{"compound": "β-Si3N4(10-10) with 4.5 NH2 and 4.5 NH per nm², after replacing 0.8 NH2 per nm² by Br", "system": "1.32 nm² cell", "method": "r²SCAN+rVV10", "remark": "from a provisional projection", "average ICOHP of the Br-Si bonds for added Br coordinated to 1 Si [eV]": -5.64, "mean Br-Si bond order (ICOBI) for added Br bonded to 1 Si": 0.75}